According to rVV10, OsS₂I₁₂ in C2/m has a bulk elastic modulus of 13 GPa.

According to MACE-MPA-0+D3(BJ) (machine-learned potential), HfZr2S4Se2 in P-3m1 has a bulk elastic modulus of 45 GPa.

At the PET-OMAD-S+D3(BJ) (machine-learned potential) level, Rb₃NbSe₃Te in Cc shows a bulk elastic modulus of 18 GPa.

At the LDA level, ordered Si₀.₅Sn₀.₅ in P6₃mc shows a bulk elastic modulus of 64 GPa.

At the r2SCAN level, Ca₄Se₃ in R3̄m shows a bulk elastic modulus of 40 GPa.

According to PET-OMat-S (machine-learned potential), ScRuSn5 in P4/mmm has a bulk elastic modulus of 70 GPa.

According to PET-OMAD-S (machine-learned potential), Hf₃NiO in Cmcm (lattice fixed to that of Hf₃NiN) has a bulk elastic modulus of 156 GPa.

According to PET-OMat-S (machine-learned potential), FeTeSe in P2/m has a bulk elastic modulus of 107 GPa.

According to PET-OMat-S (machine-learned potential), Mo3IrN in Pm-3m has a bulk elastic modulus of 294 GPa.

At the PET-OMat-S (machine-learned potential) level, MnNi₂Al in P4/mmm shows a bulk elastic modulus of 156 GPa.

According to HSE06, Pb₃HgSSe₃ in Cm has a bulk elastic modulus of 24 GPa.

According to PBEsol, Zr2Au2C in R-3m (on the lattice of Ti2Au2C) has a bulk elastic modulus of 288 GPa.